{"formula": "wurtzite GaN", "sg": "P63mc", "case": "B on Ga's site next to a vacancy of Ga, charge -2, spin 1/2, about C1 symmetry, nucleus: N with 1 B at 1.66 Å and 3 Ga at 1.99 to 2.00 Å, 2.5 Å from the atom with the most spin", "xc": "DD-PBE0 on HSE06 geometries", "¹⁴N Fermi contact hyperfine constant [MHz]": 16.7, "¹⁴N dipolar HFCC A_dip (A∥ = A_iso + 2A_dip) [MHz]": 3.75, "CQ(¹⁴N) [MHz]": 0.79, "net spin within the atom's Voronoi cell [electrons]": 0.071}
{"formula": "beta-Si3N4", "sg": "P63/m", "case": "Al on Si's site next to a vacancy of N, charge -1, spin 1/2, on the N site with 3 Si at a mean 1.73 Å, about Cs symmetry, nucleus: N with 2 Si at 1.70 Å and 1 Al at 1.89 Å, 2.98 Å from the atom with the most spin", "xc": "DD-PBE0 on HSE06 geometries", "¹⁴N Fermi contact hyperfine constant [MHz]": 10.8, "¹⁴N dipolar HFCC A_dip (A∥ = A_iso + 2A_dip) [MHz]": 1.25, "CQ(¹⁴N) [MHz]": -2.02, "net spin within the atom's Voronoi cell [electrons]": 0.028}
{"formula": "sinoite (disilicon dinitride oxide)", "case": "P_Si defect, charge 0, spin 1/2, about C1 symmetry, nucleus: N with 2 Si at 1.71 Å and 1 P at 1.81 Å, 1.81 Å from the atom with the most spin", "xc": "HSE06 hybrid DFT", "remark": "this charge is never the stable one", "¹⁴N Fermi contact hyperfine constant [MHz]": 80.4, "¹⁴N dipolar HFCC A_dip (A∥ = A_iso + 2A_dip) [MHz]": 9.97, "CQ(¹⁴N) [MHz]": -2.54, "electric field gradient asymmetry parameter": 0.57, "net spin within the atom's Voronoi cell [electrons]": 0.209, "s-projected spin magnetization within the atom's PAW sphere [electrons]": 0.027}
{"formula": "bixbyite In2O3", "sg": "Ia-3", "case": "N on O's site next to interstitial H, charge +1, spin 1/2, about C1 symmetry, nucleus: N with 4 In at 2.15 to 2.55 Å, part of the defect and with the most spin", "xc": "PBEsol on HSE06 geometries", "remark": "this charge is never the stable one", "¹⁴N Fermi contact hyperfine constant [MHz]": 21.1, "¹⁴N dipolar HFCC A_dip (A∥ = A_iso + 2A_dip) [MHz]": 32.2, "CQ(¹⁴N) [MHz]": 4.12, "net spin within the atom's Voronoi cell [electrons]": 0.735}
{"formula": "wurtzite AlN", "sg": "P63mc", "case": "interstitial N, charge +2, spin 1/2, about C1 symmetry, nucleus: N with 1 N at 1.19 Å and 1 Al at 1.93 Å, part of the defect and with the most spin", "xc": "HSE06 hybrid DFT", "¹⁴N Fermi contact hyperfine constant [MHz]": 20.7, "¹⁴N dipolar HFCC A_dip (A∥ = A_iso + 2A_dip) [MHz]": 32.4, "CQ(¹⁴N) [MHz]": 4.43, "electric field gradient asymmetry parameter": 0.03, "net spin within the atom's Voronoi cell [electrons]": 0.573, "s-projected spin magnetization within the atom's PAW sphere [electrons]": 0.014}
{"formula": "HfSiO4 (hafnium orthosilicate)", "sg": "I41/amd", "case": "H_i-N_O associate, charge -1, spin 1/2, about C1 symmetry, nucleus: N with 1 H at 1.03 Å, 1 Si at 1.70 Å and 2 Hf at 2.18 to 2.28 Å, part of the defect, 3.86 Å from the atom with the most spin", "xc": "PBEsol on HSE06 geometries", "remark": "this charge is never the stable one; not a gapped ground state in this method", "¹⁴N Fermi contact hyperfine constant [MHz]": -0.34, "¹⁴N dipolar HFCC A_dip (A∥ = A_iso + 2A_dip) [MHz]": 0.05, "CQ(¹⁴N) [MHz]": 2.10, "net spin within the atom's Voronoi cell [electrons]": 0.002}
{"formula": "monoclinic hafnium dioxide", "sg": "P21/c", "case": "N_i-Si_Hf associate, charge 0, spin 1/2, about C1 symmetry, nucleus: N with 1 O at 1.33 Å, 1 Si at 1.87 Å and 2 Hf at 2.32 to 2.77 Å, part of the defect and with the most spin", "xc": "PBEsol on HSE06 geometries", "remark": "this charge is never the stable one", "¹⁴N Fermi contact hyperfine constant [MHz]": 17.4, "¹⁴N dipolar HFCC A_dip (A∥ = A_iso + 2A_dip) [MHz]": 33.0, "CQ(¹⁴N) [MHz]": -4.82, "net spin within the atom's Voronoi cell [electrons]": 0.642}
{"formula": "alpha-aluminium oxide", "case": "N_i defect, charge 0, spin 1/2, about C1 symmetry, nucleus: N with 1 O at 1.31 Å and 3 Al at 1.87 to 2.04 Å, part of the defect and with the most spin", "xc": "PBEsol on HSE06 geometries", "¹⁴N Fermi contact hyperfine constant [MHz]": 8.41, "¹⁴N dipolar HFCC A_dip (A∥ = A_iso + 2A_dip) [MHz]": 24.3, "CQ(¹⁴N) [MHz]": -5.60, "net spin within the atom's Voronoi cell [electrons]": 0.438}
{"formula": "tetragonal germanium oxide", "case": "N_O defect, charge +2, spin 1/2, about C1 symmetry, nucleus: N with 1 O at 1.41 Å and 2 Ge at 1.86 to 2.04 Å, part of the defect and with the most spin", "xc": "r²SCAN on HSE06 geometries", "remark": "this charge is never the stable one; in a test radical the isotropic part was over 25% off the all-electron value", "¹⁴N Fermi contact hyperfine constant [MHz]": 69.2, "¹⁴N dipolar HFCC A_dip (A∥ = A_iso + 2A_dip) [MHz]": 42.4}
{"formula": "rutile SnO2", "sg": "P42/mnm", "case": "N on O's site, charge +2, spin 1/2, about C1 symmetry, nucleus: N with 1 O at 1.40 Å and 2 Sn at 2.06 to 2.25 Å, part of the defect and with the most spin", "xc": "DD-PBE0 on HSE06 geometries", "remark": "this charge is never the stable one", "¹⁴N Fermi contact hyperfine constant [MHz]": 43.2, "¹⁴N dipolar HFCC A_dip (A∥ = A_iso + 2A_dip) [MHz]": 41.2, "CQ(¹⁴N) [MHz]": -5.11, "net spin within the atom's Voronoi cell [electrons]": 0.795}
{"formula": "ZnO (zinc(II) oxide)", "case": "V_O-N_O associate, charge +2, spin 1/2, about Cs symmetry, nucleus: N with 4 Zn at 1.88 to 2.07 Å, part of the defect and with the most spin", "xc": "HSE06 hybrid DFT", "¹⁴N Fermi contact hyperfine constant [MHz]": 20.4, "¹⁴N dipolar HFCC A_dip (A∥ = A_iso + 2A_dip) [MHz]": 31.9, "CQ(¹⁴N) [MHz]": 5.20, "electric field gradient asymmetry parameter": 0.08, "net spin within the atom's Voronoi cell [electrons]": 0.694, "s-projected spin magnetization within the atom's PAW sphere [electrons]": 0.016}
{"formula": "c-boron nitride", "case": "B_i defect, charge +2, spin 1/2, about C3v symmetry, nucleus: N with 4 B at 1.54 to 1.58 Å, 3.54 Å from the atom with the most spin, mean of 3 alike", "xc": "r²SCAN on HSE06 geometries", "remark": "this charge is never the stable one; in a test radical the isotropic part was over 25% off the all-electron value", "¹⁴N Fermi contact hyperfine constant [MHz]": 5.66, "¹⁴N dipolar HFCC A_dip (A∥ = A_iso + 2A_dip) [MHz]": 0.23}
{"formula": "alpha-quartz SiO2", "sg": "P3221", "case": "N on O's site next to interstitial F, charge +1, spin 1/2, about C1 symmetry, nucleus: N with 1 F at 1.33 Å and 2 Si at 1.84 to 1.85 Å, part of the defect and with the most spin", "xc": "r²SCAN on HSE06 geometries", "remark": "in a test radical the isotropic part was over 25% off the all-electron value", "¹⁴N Fermi contact hyperfine constant [MHz]": 58.6, "¹⁴N dipolar HFCC A_dip (A∥ = A_iso + 2A_dip) [MHz]": 42.1}